With r2SCAN+rVV10, we obtain for bilayer ZrSe2 (antiparallel, midway between AbC AcB and AbC BaC) (under a vertical pressure of 2 GPa, sites lettered from the bottom, anions in capitals) (remark: not checked against measurements) a H − H(AbC AcB) of 25.26 meV per unit cell and an interlayer distance between facing atomic planes of 3.002 Å. Calculations on an antiparallel bilayer of SnSe2 with its upper layer shifted 1/6 of the cell's long diagonal from AbC CbA stacking (under a vertical pressure of 2 GPa, sites lettered from the bottom, anions in capitals, AbC AcB is at 1/3) with r2SCAN+rVV10 (remark: not checked against measurements) yield a H − H(AbC AcB) of 126.75 meV per unit cell, an interlayer distance between facing atomic planes of 3.228 Å and a potential step ΔV (upper minus lower vacuum) of 15.7 mV. Calculations on an antiparallel bilayer of PtS2 midway between AbC AcB and AbC BaC stacking (under a vertical pressure of 8 GPa, sites lettered from the bottom, anions in capitals) with rev-vdW-DF2 (remark: not checked against measurements; sensitive to the choice of valence shells) yield a H − H(AbC AcB) of 82.65 meV per unit cell and an interlayer distance between facing atomic planes of 2.364 Å. Calculations on an anti-aligned van der Waals bilayer of SnS2 with an AbC bottom layer and a CbA top layer (under a vertical pressure of 8 GPa, sites lettered from the bottom, anions in capitals) with optB86b-vdW (remark: not checked against measurements; sensitive to the choice of valence shells) yield a H − H(AbC AcB) of 515.22 meV per unit cell and an interlayer distance between facing atomic planes of 3.074 Å.